crystal & symmetry & case & functional & ground-state q$_{Bader}$(Al) [e] & change in Al Bader charge relative to the perfect crystal [e] \\
\hline
α-Al2O3 & R-3c & Ca on Al's site next to F on O's site, charge -2, atom: Al with 1 F at 1.79 Å and 5 O at 1.89 to 2.02 Å, 1.8 Å from the defect & r2SCAN meta-GGA & 2.44 & -0.07 \\